Pb₂Cd₂SSe₃ in Cm (pressure: 1.5 GPa) was studied in HSE06 hybrid DFT, where its maximum first-shell S–neighbour separation r_max equals 2.976 Å and its volumetric strain equals -2.290 %. Within DFT (PBEsol), Sb₂Ga₂PAs₃ in F4̄3m is found to have an average volume per atom of 27 Å³/atom. Within DFT-LDA, C₄H₂N₄S₄ in C2/c (pressure: 1.5 GPa) is found to have a theoretical direct gap E_g,dir of 2.818 eV. Within PET-OMat-S (machine-learned potential), PtIrCu₂Al₂ in Fmm2 is found to have a formation energy of -0.2 eV per atom. Within HISS, Co₂InAg₃Al₄ in Amm2 is found to have an average DOS within approximately ±0.2 eV of the Fermi level of 0.225 states/eV per atom, a spin polarisation of the electronic states near the Fermi level of -12.28 % and a maximum spin magnetic moment on a single atom of 1.482 μ_B. W₃NbAl₂N₂ in P3m1 was studied in r2SCAN meta-GGA, where its calculated density equals 11.55 g/cm3, its mean nearest-neighbour distance equals 2.331 Å, its lattice parameter a equals 2.854 Å, its cell parameter along the c axis equals 14.80 Å and its ⟨d⟩ from the W site to its 3 NNs equals 2.176 Å. Ga₃PAsSb in P3m1 (P3m1-ordered, unlike-pair fraction 17%) was studied in DFT (PBEsol), where its theoretical band-gap energy equals 0.0 eV. Within DFT (PBEsol), Pt₂Ni₃IrAl₆ in Amm2 is found to have an average volume per atom of 13 Å³/atom.